Calculated properties

- fluorinated (-111) facet of m-HfO<sub>2</sub> (θ_F = 18.3 nm⁻²), surface Hf atom (bonded to 3 F and 4 O, and to O of the adsorbate; 2.7 Å below the adsorbate-free surface's top heavy atom) beside adsorbed atomic O, surface coverage 0.76 nm⁻²: r²SCAN ΔSCF on r²SCAN+rVV10 geometries (remark: its lab check passed, but had no case like this; the surface is metastable, as it has a lower form; a bond of the surface opens; less sure for a transition metal in a compound) Hf 4f7/2 BE shift from the substrate signal 0.82 eV, Hf 4f7/2 initial-state shift vs. the substrate line 0.61 eV, final-state contribution to the Hf 4f7/2 core-level shift relative to the substrate peak 0.21 eV